Within DFT-LDA, a two-dimensional crystal of carbon (C) (in-plane ε_xx = ε_yy = -1.2%) is found to have a theoretical energy gap of 0.0 eV. Within AM05, ZrSr2O4 [Pbam] (+1% (010) biaxial strain) is found to have a theoretical energy gap of 3.4 eV. Within HSE06@PBE, GeSi3C4 [P3m1] (ε_[0001] = +0.75%, uniaxial) is found to have a theoretical energy gap of 2.9 eV. ScLuSi2O7 [C2] (ε_[100] = -0.75%, uniaxial) was studied in DFT (PBE), where its theoretical energy gap equals 4.6 eV. Within HSE06@PBE, In2Al2PAs3 [Cm] (-0.8% uniaxial strain along [010]) is found to have a theoretical energy gap of 1.6 eV. FeAlNi2 [P4/mmm] (+3% [001] uniaxial strain, lateral dimensions fixed) was studied in DFT (PBE), where its theoretical energy gap equals 0.0 eV. Within LDA (VWN), HfMoN2 [P-6m2] is found to have a theoretical energy gap of 0.0 eV. NbGaS2Se2 [P3m1] (in the ScNbS2Se2 lattice) was studied in DFT (PBE), where its theoretical energy gap equals 0.0 eV.